DFT results

At the DFT-r2SCAN level, hexagonal triuranium octoxide shows a magnetic moment of 0.00 Bohr magnetons per atom.
According to r2SCAN+rVV10, beta-gallium oxyhydroxide (Pmn21, no. 31) has a magnetic moment of 0.00 Bohr magnetons per atom.
At the r2SCAN+rVV10 level, tetragonal TiOSe (I4/m, no. 87) shows a magnetic moment of 0.00 Bohr magnetons per atom.
At the r2SCANh level, cubic NaMg6GaS8 (Fm-3m, no. 225) shows a magnetic moment of 0.00 Bohr magnetons per atom.
At the DFT-r2SCAN level, tetragonal Pd3PtAl4 (I4/mmm, no. 139) shows a magnetic moment of 0.00 Bohr magnetons per atom.
According to DFT-r2SCAN, monoclinic Ni2(PO4)F (P21/c, no. 14) has a magnetic moment of 0.00 Bohr magnetons per atom.
At the r2SCAN+rVV10 level, cubic phosphorus trifluoride (PF3) (P213, no. 198) shows a magnetic moment of 0.00 Bohr magnetons per atom.
At the r2SCAN+rVV10 level, rhombohedral CaCdSe2 (R-3m, no. 166) shows a magnetic moment of 0.00 Bohr magnetons per atom.
According to r2SCAN+U, monoclinic Nb3V3O8 (P21, no. 4) has a magnetic moment of 0.00 Bohr magnetons per atom.
According to r2SCAN+U, NiB4O7 (Cmcm) has a magnetic moment of 0.00 Bohr magnetons per atom.
At the r2SCAN+rVV10 level, orthorhombic Ca2SnGeTe4 (Imma, no. 74) shows a magnetic moment of 0.00 Bohr magnetons per atom.
At the DFT-r2SCAN level, rhombohedral Li6Ca2SnS6 (R-3, no. 148) shows a magnetic moment of 0.00 Bohr magnetons per atom.
At the DFT-HSE06 level, rhombohedral YIr(BO3)2 (R-3, no. 148) shows a magnetic moment of 0.00 Bohr magnetons per atom.
At the revTPSS level, tetragonal Sr2La (P4/nmm, no. 129) shows a magnetic moment of 0.00 Bohr magnetons per atom.
According to DFT-HSE06, monoclinic W2MoO9 (P2, no. 3) has a magnetic moment of 0.00 Bohr magnetons per atom.
According to r2SCAN+rVV10, orthorhombic K2SrHgSb2 (Pmc21, no. 26) has a magnetic moment of 0.00 Bohr magnetons per atom.
According to r2SCAN+U, CoSnTa2O8 (Immm) has a magnetic moment of 0.00 Bohr magnetons per atom.
According to DFT-r2SCAN, hexagonal Y2BiGaO5 (P-6m2, no. 187) has a magnetic moment of 0.00 Bohr magnetons per atom.
According to r2SCAN+U, orthorhombic TlFeO2 (Pnma, no. 62) has a magnetic moment of 0.00 Bohr magnetons per atom.
According to r2SCAN+D4, trigonal Co3Te4I2 (P-3m1, no. 164) has a magnetic moment of 0.00 Bohr magnetons per atom.
According to DFT-r2SCAN, Rb3As4OBr4Cl2F7 (P1) has a magnetic moment of 0.00 Bohr magnetons per atom.
According to DFT-r2SCAN, ReGe2 (C2/m) has a magnetic moment of 0.00 Bohr magnetons per atom.
According to DFT-r2SCAN, hexagonal MgCo2 (P63/mmc, no. 194) has a magnetic moment of 1.06 Bohr magnetons per atom.
According to DFT-r2SCAN, tetragonal Be2Al2CSe3 (P-4m2, no. 115) has a magnetic moment of 0.00 Bohr magnetons per atom.